We ran HSE06+D3(BJ) on Pt3Te5Se (space group R3) and found that its density of states within about 0.4 eV of the Fermi level is 0.296 states/eV per atom and its energy of mixing from PtSe2 and PtTe2 in the P-3m1 structure is 11.25 meV/atom.
When MnGaSn (space group I4mm) (+0.5% biaxial strain in the (001) plane) is calculated with LDA (VWN), the density of states within about 0.4 eV of the Fermi level is 0.741 states/eV per atom and the largest spin moment on one atom is 3.149 μB.